Computed values

At the WC level, a neutral Mo vacancy (site 3 of 4) in Zr<sub>4</sub>Mo<sub>4</sub>CN<sub>7</sub> (Pm) (32-atom cell, chemical potentials of the pure elements) (remark: doubtful: it includes the strain energy of another functional's geometry) shows a formation energy of 1.92 eV.

At the GGA-PBEsol level, RhNiCu<sub>2</sub> (C2/m) shows a density of states within about 0.2 eV of the Fermi energy of 1.246 states/eV per atom, an average electron speed at the Fermi level of 2.625 10⁵ m/s, an arithmetic mean of the Voigt and Reuss shear moduli of 81.10 GPa, a Young's modulus E in the Hill approximation of 215.9 GPa, a VRH Poisson's ratio of 0.331 and a longitudinal wave velocity of the polycrystalline aggregate of 5.604 km/s.

According to GGA-PBEsol, Se substituting for P in K<sub>3</sub>BP<sub>2</sub> (C2/c) (1 in every 8 substituted) has a total spin magnetic moment of the cell of 1 μB and a maximum local spin moment of 0.180 μB.

According to r2SCAN+rVV10, the (010) facet of TaW<sub>3</sub> (Immm) (4.5 Å thick layer) has a density of states within about 0.2 eV of the Fermi energy of 1.128 states/eV per atom.